{"compound": "reaction Al(CH3CH(CH2)CH3)(acac)* → Al(CH3CH(CH2)CH3)* + acac* on Al-terminated Ni2Al3(10-11)", "system": "acac: acetylacetonate", "method": "rev-vdW-DF2", "remark": "this method missed its lab check", "activation energy from the adsorbed reactant [eV]": 1.34}
{"compound": "O-covered GaAs(110) at a coverage of 17.7 O atoms/nm², starting from the clean surface", "system": "A = 1.35 nm² per surface cell", "method": "HSE06//r²SCAN+rVV10", "remark": "a rebuilt layer, which a real surface needn't reach; r2SCAN+rVV10 missed its lab check on level shifts", "vacuum potential energy step change from the unmodified surface, relative to the deep-slab potential [eV]": 0.28}
{"compound": "zinc blende ZnO doped with Si on 2.08% of cation sites, charge-compensated by cation vacancies on 2.08% of cation sites", "system": "stress-free, Zn46SiO48 SQS supercell, one configuration", "method": "r²SCAN+rVV10", "volume per cation site [Å3]": 23.27}
{"compound": "polar o-HfO2 with 6.25% of the cations replaced by Gd and 1.56% of the O sites left vacant as compensation", "system": "(001) film, in-plane biaxial strain -2%, a single quasi-random Hf30Gd2O63 configuration, best (lowest) unconstrained path found for reversing P in 32 f.u.", "method": "r²SCAN", "remark": "not checked against measurements; the path passes a structure below both polar states", "barrier height for polarization switching [meV per formula unit]": 29.2}
{"compound": "WSi2", "space_group": "I4/mmm", "system": "cleavage on the (111) plane, C11b structure, cut between atomic planes 0.37 Å apart, with Si outermost on both sides", "method": "r²SCAN", "broken-bond density [per nm²]": 43.4, "P-wave modulus perpendicular to the plane [GPa]": 511}
{"compound": "cleavage of the Y–O bond by aqueous F⁻ in the Y(OH)2(H2O)-OY(OH)2(H2O) cluster model of Y2O3", "system": "3 extra explicit H2O, [etchant] = 1 M, incoming ligand coordinates to the metal first", "method": "r²SCAN-D4/SMD//B3LYP-D4", "remark": "this method missed its lab check; includes the metal's uptake of water; the metal may hold too few waters; forms with a further bridge, which can be much lower, were left out", "first transition-state free energy referenced to the reactants at infinite separation (yttrium–fluorine bond formation, 25 °C) [kJ/mol]": -34.0, "free energy of the product complex with respect to the isolated reactants at 25 °C [kJ/mol]": -50.3}
{"compound": "hydroxylated (001) surface of monoclinic HfO2 with 7.6 bridging OH groups per nm²", "system": "surface Hf atom (bonded to 6 O, and to O of the adsorbate; 1.0 Å below the adsorbate-free surface's top heavy atom) beside the adsorbed product of the step O-Hf(C5H5)(NMe2)2* + H2O → O-Hf(C5H5)(NMe2)(OH)* + HNMe2 (earlier: HfCp(NMe2)3 binds at O-H and loses NMe2 as HNMe2), 0.95 nm⁻² coverage", "method": "r²SCAN ΔSCF on r²SCAN+rVV10 geometries", "remark": "its lab check passed, but had no case like this; its calibration, in a metal, may not carry over; the product may have lower forms; less sure for a transition metal in a compound", "binding energy Eb of the hafnium 4f7/2 level with respect to the vacuum level of the surface without adsorbates (calibrated to one measured line) [eV]": 21.44}
{"compound": "amorphous In-Ga-Zn oxide (In:Ga:Zn = 2:1:3)", "system": "Zn atom (bonded to 4 O; 3.59 Å from the defect) at interstitial H (charge -1; as H on metal; nearest metals Ga at 1.6 Å, In at 1.9 Å, Zn at 2.7 Å, Zn at 3.0 Å and Ga at 3.2 Å)", "method": "LAK on r²SCAN geometries", "remark": "such values missed their lab check; a learned potential made the glass; usually not the lowest form at this charge", "QCC C_Q for Zn-67 [MHz]": 16.7}
{"compound": "exchange reaction GaHF2(g) + AlH3(g) → GaH2F(g) + AlH2F(g)", "method": "ωB97X-D3(BJ)", "R_Ga–F (reacting bond in reactant 1) [Å]": 1.74, "Mayer bond order in reactant 1 of the Ga–F bond involved in the reaction": 1.01, "Ga Hirshfeld charge (first reactant) [e]": 0.68, "second reactant's reacting Al–H bond length [Å]": 1.59, "BO_Mayer(Al–H) of the reacting bond in reactant 2": 0.95, "Hirshfeld charge on Al in the second reactant [e]": 0.49}
{"compound": "β-Si3N4(0001) surface with 6.0 Cl atoms and 6.0 NH groups per nm²", "system": "etch step (*N)2(*NH)SiCl + HF(g) + H2O(g) → (*N)2(*NH)SiF + HCl(g) + H2O(g) (HF replacing Cl, with H2O as the proton's relay), 1.50 nm² slab model", "method": "HSE06-D3(BJ)//r²SCAN+rVV10", "remark": "r2SCAN+rVV10 missed its lab check on barriers", "E(TS) − E(adsorbed reactants) [eV]": 1.48, "transition state energy ETS referenced to the free reactants [eV]": 0.85, "backward activation energy Ea,b (adsorbed products as reference) [eV]": 1.98, "overall activation energy (maximum energy rise from any state to any later state, desorption included) [eV]": 1.48}
{"compound": "the aqueous cleavage of the Si-N bond of Si(NH2)2(OH)-NHSiH3 (a cluster model of silicon nitride) by H3PO4", "system": "4 further explicit waters, etchant at 1 mol/L, associative path", "method": "ωB97M-V/SMD//B3LYP-D4", "remark": "this method missed its lab check", "relative electronic energy of the pre-reactive complex (separated reactants set to zero) [kJ/mol]": -72.8, "electronic energy of INT1 (adduct) relative to the isolated reactants [kJ/mol]": -121.3, "Eel(TS2, 3 H transfers) − Eel(separated reactants) [kJ/mol]": -92.2, "electronic energy of the second intermediate (adduct) relative to the isolated reactants [kJ/mol]": -145.4, "TS3 electronic energy referenced to the free reactants (Si-O bond-forming step) [kJ/mol]": -114.6, "electronic energy of INT3 (adduct) relative to the separated reactants [kJ/mol]": -123.5}
{"compound": "subsurface interstitial Si under the W(100) surface", "system": "1.2 Si atoms/nm², most stable site 2.15 to 4.3 Å deep", "method": "rev-vdW-DF2", "remark": "metastable, as a structure with a displaced host atom lies over 1 eV lower", "Δz of Si from the topmost clean-surface atoms (positive outward) [Å]": -4.54, "shortest d(Si–W) [Å]": 2.17, "q_Bader(Si) [e]": 0.02}
{"compound": "the reaction Hf(N(CH3)2)CpN* + H* → HfCpN* + HN(CH3)2* on Hf/N-terminated HfN(100)", "method": "rev-vdW-DF2", "remark": "this method puts whole depositions too far uphill", "surface reaction energy ΔE, each adsorbate in its own cell [eV]": 1.40}
{"compound": "interstitial hydrogen in amorphous indium germanium oxide (In:Ge = 5:1)", "system": "sample #4, 155 atoms", "method": "HISS + transition-state theory with r²SCAN prefactors", "remark": "a learned potential made the glass; the activation energy is too high, to judge by measurements on In-Ga-Zn oxides", "lg(D / cm² s⁻¹) at 100 °C for q = +1": -16.7, "lg(D / cm² s⁻¹) at 200 °C for q = +1": -13.5, "lg(D / cm² s⁻¹) at 300 °C for q = +1": -11.4, "lg(D / cm² s⁻¹) at 400 °C for q = +1": -10.0}
{"compound": "Pt2Si", "space_group": "I4/mmm, No. 139", "system": "isolated [100] nanowire with a diameter of 0.77 nm, made, 12 atoms/cell, cell formula Pt8Si4", "method": "PBEsol on rescaled r²SCAN geometries", "remark": "this method missed its lab check on elements' work functions", "WF [eV]": 4.76}
{"compound": "4H-SiC", "system": "gold replacing silicon, 4H polytype, charge +1, spin 1, on the hexagonal site of Si, about Cs symmetry, nucleus: C with 3 Si at 1.87 to 1.90 Å and 1 Au at 2.09 Å, 3.45 Å from the atom with the most spin, mean of 2 alike", "method": "HSE06", "remark": "the ground state is unsure", "¹³C Fermi contact term a [MHz]": 5.18, "¹³C anisotropic hyperfine parameter b (A∥ = a + 2b) [MHz]": 7.03, "net spin within the atom's Voronoi cell [electrons]": 0.159, "site-projected net spin of s character (PAW sphere) [electrons]": 0.004, "p-projected spin magnetization within the atom's PAW sphere [electrons]": 0.083}
{"compound": "exchange reaction WH3(O)F(g) + SiH4(g) → WH4(O)(g) + SiH3F(g)", "method": "transition-state theory with Eckart tunneling on ωB97M-V//ωB97X-D3(BJ) (ωB97X-V for some structures)", "remark": "not checked against measurements", "common logarithm of the limiting high-pressure reaction probability per collision at 100 °C": -11.8, "common logarithm of the limiting high-pressure reaction probability per collision at 200 °C": -10.2, "common logarithm of the limiting high-pressure reaction probability per collision at 300 °C": -9.1, "common logarithm of the limiting high-pressure reaction probability per collision at 400 °C": -8.4}
{"compound": "hydrogen-passivated Ge(100)-2×1 surface with one hydrogen atom on each dimer atom", "system": "etch step (*Ge)2Ge(OH)2 + HF(g) → (*Ge)GeF(OH)2 + *GeH (HF breaking the Ge-Ge back bond; once the site has reacted with 1 H2O), 1.28 nm² slab model", "method": "transition-state theory on r²SCAN+rVV10", "remark": "this method missed its lab check on barriers", "log10 of the reaction rate per free site in s⁻¹ from the gas phase at 1 Torr and 25 °C": -17.2, "log10 of the reaction rate per free site in s⁻¹ from the gas phase at 1 Torr and 250 °C": -8.6, "log10 of the reaction rate per free site in s⁻¹ from the gas phase at 1 Torr and 600 °C": -4.0, "decadic logarithm of the barrier-crossing rate constant in s⁻¹ from the adsorbed state at 25 °C": -16.2, "decadic logarithm of the barrier-crossing rate constant in s⁻¹ from the adsorbed state at 250 °C": -3.6, "decadic logarithm of the barrier-crossing rate constant in s⁻¹ from the adsorbed state at 600 °C": 3.2}
{"compound": "amorphous In-Zn-O with In:Zn = 5:1", "system": "O atom (bonded to 4 In at 2.13 to 2.23 Å), quenched sample no. 7, free of defects", "method": "LAK on r²SCAN geometries", "remark": "such values missed their lab check; a learned potential made the glass; the sign means little, as η is near 1", "electric quadrupole coupling constant C_Q of the O-17 nucleus [MHz]": 2.21}
{"compound": "ferroelectric Pca2_1 ZrO2(001) film sandwiched between O-terminated RuO2(100) electrodes under short-circuit conditions", "system": "8 cation planes thick, rutile RuO2 strained to fit the film, abrupt single-domain model, polarization counted from cubic fluorite, polarized from bottom to top, with one O moved from the film's outermost layer into the electrode at the bottom interface, one per 80 Å², neutral cell, planes counted from the interface that the polarization points away from", "method": "r²SCAN+rVV10", "remark": "not checked against measurements; an electrode reconstructed; the film's middle turned into the tetragonal phase", "energy shift of the bands in cation layer 1 upon defect formation (EF set to zero) [eV]": 0.01, "energy shift of the bands in cation layer 2 upon defect formation (EF set to zero) [eV]": 0.07, "energy shift of the bands in cation layer 3 upon defect formation (EF set to zero) [eV]": 0.12, "energy shift of the bands in cation layer 4 upon defect formation (EF set to zero) [eV]": -0.07, "energy shift of the bands in cation layer 5 upon defect formation (EF set to zero) [eV]": -0.24, "energy shift of the bands in cation layer 6 upon defect formation (EF set to zero) [eV]": -0.41}
{"compound": "amorphous oxide with a metal composition of In:Ga:Zn = 2:3:1", "system": "H atom (neighbours Ga at 1.63 Å (which has 4 O), Ga at 2.00 Å (5 O); nearest O at 2.41 and 2.53 Å) at an O vacancy with one H 4.0 Å away (charge 0; as H on metal; the missing O was bonded to 2 In and 2 Ga; the metals nearest to the vacant site are In at 1.7 Å, Zn at 1.8 Å, Ga at 2.2 Å, Ga at 3.2 Å and Ga at 3.6 Å)", "method": "HSE06 on r²SCAN geometries", "remark": "a learned potential made the glass; it may ionize in a larger cell; this form is never the stable one in HSE06", "spin-up minus spin-down s-electron count in the atomic PAW sphere [electrons]": 0.007}
{"compound": "rutile TiO2", "space_group": "P42/mnm", "system": "Co on Ti's site, net spin 2 μB at charge +1 and 1 μB at charge 0", "method": "r²SCAN + one-dimensional multiphonon theory with HSE06 coupling", "remark": "one charge is never the lowest (negative U); the same atoms are lower as another defect; one charge would lose its carrier to a band; depends on the cell's size; the host also self-traps holes; from an extrapolated curve; such values missed their lab check badly, and real capture can be far faster", "direct multiphonon-emission cross section for valence-band hole capture at room temperature, q = 0 [cm²]": 2.6e-17}
{"compound": "clean 2×1-reconstructed Si(001) surface", "system": "band of the symmetric B-H stretch of BH2 bonded to Si and Sn (one mode per cell) at the reacting site after the step BH3(g) → BH2* + H* (at the two atoms of one dimer (bare Si and bare Sn)), A_cell = 2.4 nm²", "method": "GGA-PBEsol", "remark": "not checked against measurements; the product may have lower forms", "out-of-plane IR intensity per cell [km/mol]": 12}
{"compound": "Ti3SiC2", "space_group": "P63/mmc", "system": "Ga migration by the vacancy mechanism, on Si's site, paired with a vacancy of Si", "method": "r²SCAN", "Bader charge of Ga in the lowest-energy configuration [e]": -0.78, "m_Ga, lowest-energy state [μ_B]": 0, "ground-state relaxation volume [Å3]": 2.9, "closest Ga-Ti contact in the lowest-energy structure [Å]": 2.72, "closest Ga-Si contact in the lowest-energy structure [Å]": 2.98}